First-principles data

[r²SCAN] polar orthorhombic (Pca21) Hf0.5Zr0.5O2 with Mg on 6.25% of the cation sites and Ta on 12.5% of the cation sites, stress-free, one quasi-random Hf13Zr13Ta4Mg2O64 cell, uniform polarization reversal through the tetragonal structure (remark: not checked against measurements; the tetragonal structure is distorted): activation barrier for ferroelectric switching = 51.1 meV per formula unit, E_reversed − E_initial (dopants fixed in place) = -8.9 meV per formula unit, Psp (half the switching charge along c) = 49.6 μC cm⁻²
[HSE06 on r²SCAN geometries] amorphous Ga-Zn oxide (Ga:Zn = 1:2), Zn atom (neighbours O at 1.85, 1.87 and 2.02 Å; nearest metal Zn at 2.80 Å; 2.31 Å from the defect) at an O vacancy (charge +2; the missing O was bonded to 1 Ga and 3 Zn; nearest metals Ga at 2.1 Å, Zn at 2.3 Å, Zn at 2.4 Å, Zn at 2.5 Å and Zn at 3.2 Å) (remark: such values missed their lab check; a learned potential made the glass): nuclear quadrupole coupling constant C_Q of ⁶⁷Zn = 47.1 MHz, ηQ = 0.81
[r²SCAN] polar orthorhombic (Pca21) HfO2 with Y on 6.25% of the cation sites and H on 3.12% of the anion sites, stress-free, one quasi-random Hf30Y2O62H2 cell (remark: not checked against measurements): unit-cell edge length a = 5.256 Å, lattice constant b = 5.044 Å, lattice parameter c = 5.080 Å
[LAK on r²SCAN geometries] a-InGaZnO (In:Ga:Zn = 3:1:1), Ga atom (with a share of the trapped electrons; neighbours O at 1.90, 1.91, 2.09 and 2.21 Å; nearest metal In at 2.65 Å; 1.59 Å from the defect) at an O vacancy (charge 0; the missing O was bonded to 1 In and 2 Ga; nearest metals In at 1.5 Å, Ga at 1.6 Å, Ga at 2.4 Å, Zn at 2.7 Å and In at 3.4 Å) (remark: such values missed their lab check; a learned potential made the glass): ⁷¹Ga NMR quadrupolar coupling parameter C_Q = 20.7 MHz, ηQ = 0.12
[HSE06 on HSE06+D3(BJ) geometries] amorphous Al2O3 film on a monolayer of MoS2, O atom (bonded to 2 Al at 1.70 to 1.71 Å with an angle of 111°; 0.0 Å from the defect's centre; 1.6 Å into the amorphous Al2O3 from the interface) at an O dangling bond (backed by two Al) (charge -1; 1.6 Å into the amorphous Al2O3 from the interface) in a stack (remark: one small model of the interface): oxygen partial atomic charge (IAO scheme, ground state) = -0.97 e
[rev-vdW-DF2] O3 adsorbed at the bare (100) facet of TiC, coverage 0.82 per nm², reacted: split into 3 × O (on C and Ti), 2 O-O bonds opened (remark: the same calculation in r2SCAN+rVV10 missed its lab check; other products may be lower): reactive adsorption energy E_ads vs. gas-phase adsorbate (more negative = stronger binding) = -9.04 eV
[LAK on r²SCAN geometries] amorphous In-Ga-Zn oxide (In:Ga:Zn = 4:1:1), O atom (bonded to 1 In, 1 Ga and 1 Zn; to 2 In, 1 Ga and 1 Zn without the defect; 1.89 Å from the defect) at interstitial H (charge -1; as a hydroxyl; nearest metals In at 2.4 Å, Ga at 2.5 Å, In at 2.5 Å, In at 2.6 Å and Zn at 2.7 Å) (remark: such values missed their lab check; a learned potential made the glass; it may ionize in a larger cell; metals trap two of the electrons, and in HSE06 such forms are almost never as stable as charge +1; includes a lasting rearrangement of the glass): nuclear quadrupole coupling constant C_Q of ¹⁷O = 4.19 MHz
[HSE06 + transition-state theory with r²SCAN prefactors] O vacancy in amorphous In–Ga–Zn–O with a cation ratio In:Ga:Zn of 2:1:1, mean over sites (remark: a learned potential made the glass; not checked against measurements; leaves out hops that are too fast for the theory, which lowers the mean): log10 of the vacancy hop rate (s⁻¹), lowest-barrier hop, charge state +2, 250 °C = 6.8, log10 of the vacancy hop rate (s⁻¹), lowest-barrier hop, charge state +2, 400 °C = 8.2
[r²SCAN on HSE06 geometries] bixbyite indium oxide [Ia-3, cubic], Al_In–N_O complex, charge +2, spin 1/2, on the In site with 6 O at a mean 2.19 Å, about C1 symmetry, nucleus: In with 6 O at 2.10 to 2.28 Å, 3.18 Å from the atom with the most spin (remark: the isotropic part lacks core polarization): A_iso(¹¹⁵In) = 52.2 MHz, anisotropic ¹¹⁵In hyperfine interaction constant b (A∥ = a + 2b) = 4.48 MHz
[optB86b-vdW on r²SCAN geometries] niobium [Im-3m, cubic], palladium impurity atoms dissolved (remark: the same calculation in r2SCAN missed its lab check): equilibrium activation enthalpy of interstitial diffusion, with its most stable site as the zero of energy = 3.73 eV
[DD-r²SCAN] diamond cubic silicon, Bi_Si–Si_i complex, in its lowest form at each charge: min eig(Pij), elastic dipole tensor, q = +1, EF − E_VBM = 0 (positive for expansion) = 12.8 eV, second-largest principal value of the elastic dipole tensor Pij at q = +1 with the Fermi level at the valence band edge (positive sign for expansion) = 15.4 eV, P1 in the +1 charge state for EF = Ev (elastic dipole principal values ordered P1 ≥ P2 ≥ P3, positive for dilatation of the crystal) = 19.5 eV
[r²SCAN on HSE06 geometries] m-zirconia, point defect Ni_Zr, charge +1, spin 1/2, about C1 symmetry, nucleus: O with 1 Ni at 1.85 Å and 2 Zr at 2.10 to 2.17 Å, 2.56 Å from the atom with the most spin (remark: a lower, rearranged state exists; in a test radical the isotropic part was over 25% off the all-electron value): isotropic ¹⁷O hyperfine constant A_iso = -10.4 MHz, axial component of the ¹⁷O hyperfine tensor, (A∥ − A_iso)/2 = -8.93 MHz
[PBEsol] α-cristobalite SiO2(101) with 4.9 single silanols per nm², band of the Si-O stretch of O bonded to Hf and Si (mixed with the Hf-O stretch of O bonded to Hf and Si; one mode per cell) at the reacting site before the step O-HfI3* + H → O-HfI2* + HI (earlier: HfI4 binds at O-H and loses I as HI), 1.6 nm² cell (remark: not checked against measurements): infrared intensity per cell for polarization perpendicular to the surface = 400 km/mol
[DD-r²SCAN] w-aluminum nitride, Be_Al–Li_Al complex, in its lowest form at each charge (remark: the pair may not be bound; not checked against measurements): min eig(Pij), elastic dipole tensor, q = -2, EF − E_VBM = 0 (positive for expansion) = -12.0 eV, second-largest principal value of the elastic dipole tensor Pij at q = -2 with the Fermi level at the valence band edge (positive sign for expansion) = 7.5 eV, P1 in the -2 charge state for EF = Ev (elastic dipole principal values ordered P1 ≥ P2 ≥ P3, positive for dilatation of the crystal) = 8.9 eV
[rev-vdW-DF2] adsorbed TiF4 on the Si-terminated (111) surface of C54-phase TiSi2 at a CH3 precoverage of 8.8 nm⁻², 1.36 nm² cell (remark: the surface itself rearranges; may include a further rebuilding of the surface): net charge of the adsorbed species by Bader analysis = -0.16 e, work function change upon adsorption, ΔΦ = 0.44 eV, highest harmonic wavenumber of the adsorbate = 749 cm-1
[optB86b-vdW on r²SCAN geometries] zirconium diboride [P6/mmm, hexagonal], point defect In_Zr, rich limits set by the pure elements or spontaneous vacancies, ignoring other compounds (remark: not checked against measurements; may not be converged with the cell's size): In impurity formation energy in the Zr-rich limit, referenced to bulk In = 5.73 eV, In impurity formation energy in the B-rich limit, referenced to bulk In = 2.58 eV
[r²SCAN+rVV10] amorphous SiOₓ with x = 1.75 (modelled as Si40O70), reaction Si-Si + HBr → Si-Br + H-Si of one molecule with one Si-Si bond, at one 2.32 Å bond picked as typical, with the attacked Si bonded to 3 O and 1 Si, and the leaving Si to 2 O and 2 Si at angles of 106°, 106° and 117° to the bond (remark: barely checked against measurements; the glass is a bond-switching model; other bonds change too; probably about 0.2 eV too low, to judge by coupled cluster on molecules): transition-state energy relative to the gas-phase molecule and pristine glass = 2.79 eV, barrier to reaction from the molecule's energetically most favourable state beside the bond = 1.05 eV
[ωB97M-V//ωB97X-D3(BJ)] gas-phase abstraction Ru(CH2CHCH2)2(cod) + H → Ru(cyclo[CH2CH2CHCHCH2CHCHCH])(CH2CHCH2)2 + H2, cod: 1,5-cyclooctadiene (remark: this method missed its lab check on activation energies): activation enthalpy at 298 K relative to the separated reactants on the doublet surface = 15.3 kJ/mol
[HISS] O interstitial near the amorphous HfO2/amorphous SiO2 interface, 5.0 Å into the amorphous SiO2 from interface 1, bonded to 1 O + 1 Si at charge 0, bonded to 2 Si at charge -2 (remark: one site in one model; the same calculation in HSE06 missed its lab check): ε(0/-2) − E_VBM, a-HfO2 = 4.15 eV
[r²SCAN] a-InGaZnO (In:Ga:Zn = 3:2:1), In atom (with a share of the trapped electrons; neighbours O at 2.16, 2.21 and 2.48 Å; nearest metal In at 2.97 Å; 3.63 Å from the defect) at an O vacancy holding one H (charge -1; as H on metal; the missing O was bonded to 1 In, 2 Ga and 1 Zn; nearest metals Ga at 1.8 Å, Ga at 2.2 Å, In at 2.5 Å, Ga at 3.0 Å and Zn at 3.2 Å) (remark: not checked against measurements; a learned potential made the glass; it may ionize in a larger cell; metals trap two of the electrons, and in HSE06 such forms are almost never as stable as charge +1; includes a lasting rearrangement of the glass; without the cell's charged background, about 0.2 eV higher per unit of positive charge; with the core hole its sign may differ): initial-state In 1s core-level shift (CLS) from the mean In binding energy in the defect-free film = 0.52 eV, change in the atom's initial-state In 1s binding energy on introducing the defect = -0.31 eV
[PBEsol on r²SCAN geometries] Ti2CN [I41/amd, tetragonal], vanadium in an interstitial position, an ordered alloy (remark: not checked against measurements): heat of solution of V from bulk vanadium = 7.25 eV
[rev-vdW-DF2] atomic N overlayer on the Si-terminated (111) facet of NiSi2, 5.9 N atoms/nm² (remark: this method missed its lab check on pure metals; the layer reconstructs the surface, and other reconstructions may be lower): average binding energy per N with μ_N = E(NH3, g) − (3/2) E(H2, g), negative if exothermic = 0.96 eV
[PW6B95-D3(BJ)//ωB97X-D3(BJ)] an intermediate of the gas-phase ligand exchange NbH2Cl3 + BH3 → NbH3Cl2 + BH2Cl, singlet, with both the old and the new bonds (remark: not checked against measurements): relative enthalpy ΔH at 298 K (isolated reactants taken as zero) = -105.1 kJ/mol
[LAK on r²SCAN geometries] AlSb (space group F-43m) doped with 5.4×10²⁰ cm⁻³ Sn occupying 3.12% of the Al sublattice, periodic array of neutral dopants, at the undoped r2SCAN+rVV10 lattice, no spin-orbit coupling (remark: not checked against measurements; its carriers are neither clearly free nor bound): theoretical mean energy of the majority-spin in-gap impurity band above the valence band maximum = 1.46 eV, theoretical energy of the in-gap impurity band bottom in the majority-spin channel with respect to the valence band edge = 1.10 eV, theoretical E_top − E_VBM of the majority-spin in-gap impurity band = 1.58 eV, in-gap impurity band filling (majority spin) = 88 %, Sn site-projected character of the majority-spin impurity band (IB) within the bandgap = 21 %, total projected weight on Sn's neighbors of the in-gap impurity states in the majority spin channel = 49 %
[harmonic transition-state theory on rev-vdW-DF2] reaction Ru(CH2CHCHCH2)(PhEt)* → Ru(CH2CHCHCH)(PhEt)* + H* on Ru(10-15) precovered with 11.8 H per nm², 1.69 nm² cell, PhEt: ethylbenzene (remark: this method missed its lab check on clean surfaces' barriers; the barrier may be too low, as DFT didn't follow the whole path; may be too fast, as any rise to the separated fragments isn't counted): log10 of the reactive sticking coefficient at 300 °C, neglecting site blocking by the layer = 0.0
[DD-r²SCAN] cubic BAs [F-43m], Ti on B's site, net spin 0 μB at charge +1 and 1 μB at charge 0, in a metastable form at charge 0 (remark: it has rearranged away from the named sites): (+/0) CTL above the VBM = 0.80 eV, (+/0) CTL below the CBM = 1.08 eV
[transition-state theory on HSE06-D3(BJ)//r²SCAN+rVV10] hydroxylated α-Al2O3(0001) with 15.3 bridging OH/nm², reaction O-AlMeCl* + O3 → O-AlCl(CH2-OOOH)* (oxidant's insertion; following O-H* + AlMe2Cl → O-AlMeCl* + CH4; the grafted Al is bonded to one O and two OH of the surface), 1.37 nm² cell (remark: not checked against measurements; a barrierless path may exist; one determinant describes ozone poorly): log10 of the number of barrier crossings per second per free site from the gas at 1 Torr, 100 °C = 1.6, log10 of the number of barrier crossings per second per free site from the gas at 1 Torr, 200 °C = 1.6, log10 of the number of barrier crossings per second per free site from the gas at 1 Torr, 300 °C = 1.7, log10 of the number of barrier crossings per second per free site from the gas at 1 Torr, 400 °C = 1.8
[LAK on r²SCAN geometries] orthorhombic Pmc2₁ MgZnO2 with Si at 1.3×10²¹ cm⁻³ on 6.25% of Mg sites, ordered alloy, periodic array of neutral dopants, at the undoped r2SCAN lattice, no spin-orbit coupling (remark: the same calculation in HSE06 missed its lab check): Fermi level relative to the valence band maximum = 4.244 eV, absorption-edge blueshift = 1.416 eV, optical effective mass of the conduction electrons = 0.610 m0, unscreened plasma energy ħω_p = 2.45 eV
[r²SCAN+rVV10] SiO2 glass with six Si atoms per OH group (represented by Si36O75H6), reaction Si-OH + H2S → Si-SH + H2O of one molecule with one Si-OH bond, at one 1.62 Å bond picked as typical, with the attacked Si bonded to 4 O, and the leaving O to 1 H and 1 Si at an angle of 114° to the bond, with the molecule beside it, before it reacts (remark: the glass is a bond-switching model): Bader atomic charge Q of the attacked silicon centre = 3.25 e, leaving O Bader charge = -1.47 e, atoms-in-molecules (AIM) net charge of the molecule's sulfur = 0.00 e, q_Bader(transferred H) = 0.00 e
[RPBE//r²SCAN+rVV10] α-AlF3, (11-20) surface, reaction Al* + 3 F* + 3 SiBr4(g) → Al vacancy + AlBr3(g) + 3 SiFBr3(g) at a top Al atom (originally bonded to 5 F), 1.39 nm² cell (remark: r2SCAN+rVV10 missed its lab check on which materials etch): overall reaction energy, normalized per atom removed = 1.46 eV
[HSE06-D3(BJ)//r²SCAN+rVV10] hydrogen-terminated Si(111) surface, neutral Te atom on Si's site, 1.15 nm² cell (remark: r2SCAN+rVV10 missed its lab check; includes a rearrangement of the surface): segregation energy from layer 8 to layer 2, negative if favorable = -0.43 eV, segregation energy E(L3) − E(L8) = -0.07 eV
[HSE06 (partly with r²SCAN force constants) + T-matrix and Boltzmann transport] indium gallium zinc oxide [R3m, rhombohedral], point defect Pt_Zn, ordered model, charge +2, 2 unpaired electrons, no free-carrier scattering, 1e20 defects/cm³ (remark: the same calculation in r2SCAN missed its lab check on dopants that give free carriers; the defect's scattering is probably a little low; leaves out scattering by the defect's spin or reorientation; the real, disordered material conducts heat much less well): average phonon-defect scattering rate at 0.5 THz = 0.11 ns⁻¹, average phonon-defect scattering rate at 1 THz = 4.4 ns⁻¹